Computed values

At the r²SCAN+U level, Co1 O8 W2 Zn1 (P2, monoclinic) shows a smaller of the donor d-orbital contribution to the VBM and the acceptor d-orbital contribution to the CBM of 64 %.
According to LAK, Sr3P2 (P-3m1) has a ΔHf of -1.20 eV/atom. When Sr3P2 (phase not stated) is measured, the formation enthalpy is -152 kcal/mol (298 K).
At the r²SCAN+U level, CrVO3 (Pnma) shows a ΔHf of -2.36 eV/atom.
According to r²SCAN, Co1 Cu1 Li1 Si1 (F-43m, cubic) has a ΔHf of -0.21 eV/atom.
At the r²SCAN level, Ca1 Te2 (Pa-3, cubic) shows a volume per atom of 36.2 Å^3/atom.
At the r²SCAN+U level, Ba4 Mn1 O5 (P-1, triclinic) shows a ΔHf of -2.65 eV/atom.
At the r²SCAN+rVV10 level, C2 Pt1 Rb2 (P-3m1, trigonal) shows a shear elastic modulus of 18.2 GPa and a modulus of elasticity in tension of 47.7 GPa.
At the r²SCAN+rVV10 level, Ni1 Te2 V1 (Pmna, orthorhombic) shows a crystal density of 6.92 g/cm3, an E_hull (compound itself excluded from the hull) of 13 meV/atom, a crystal binding energy relative to isolated atoms of 4.12 eV/atom and an electronic DOS g(EF) of 0.20 per eV per atom.
According to r²SCAN+rVV10, SrGa2Se4 (Cccm) has a magnetic moment per atom of 0.00 μB/atom.
At the r²SCAN level, Be10B3C2 (I4/mmm) shows a volume per atom of 7.4 Å^3/atom.
At the r²SCAN+rVV10 level, Br1 Cs1 Hg1 I2 (Pbam, orthorhombic) shows a magnetic moment per atom of 0.00 μB/atom.
At the r²SCAN level, TmBiO3 (R-3) (remark: 4f levels left out) shows a calculated band gap of 3.48 eV.